According to scalar-relativistic LDA, an isolated pair of neutral Ge and Mo atoms (lowest electronic state found, relative to the separate atoms) (remark: not checked against measurements) has an interaction energy ΔE_int at 1.3 Å of 38.20 eV, an interaction energy ΔE_int at 1.4 Å of 23.39 eV, an interaction energy ΔE_int at 1.5 Å of 13.56 eV, an interaction energy ΔE_int at 1.6 Å of 7.143 eV, an interaction energy ΔE_int at 1.8 Å of 0.312 eV and an interaction energy ΔE_int at 2 Å of -2.275 eV.
At the scalar-relativistic MP2 level, a free pair of neutral nickel and rhenium atoms (lowest potential curve found, separated-atom asymptote set to zero) (remark: not checked against measurements) shows an interaction energy ΔE_int at 0.35 Å of 7472.3 eV and an interaction energy ΔE_int at 0.9 Å of 236.9 eV.
According to scalar-relativistic ωB97M-V, a free pair of neutral molybdenum and indium atoms (lowest potential curve found, separated-atom asymptote set to zero) (remark: not checked against measurements) has an interaction energy ΔE_int at 2.4 Å of -0.158 eV and an interaction energy ΔE_int at 2.6 Å of -0.866 eV.
At the scalar-relativistic CCSD(T) level, a free pair of neutral sodium and titanium atoms (lowest potential curve found, separated-atom asymptote set to zero) (remark: not checked against measurements) shows an interaction energy ΔE_int at 0.125 Å of 11902.6 eV, an interaction energy ΔE_int at 0.15 Å of 8658.4 eV, an interaction energy ΔE_int at 0.2 Å of 4964.7 eV, an interaction energy ΔE_int at 0.25 Å of 3103.2 eV, an interaction energy ΔE_int at 0.3 Å of 2090.2 eV and an interaction energy ΔE_int at 0.35 Å of 1490.4 eV.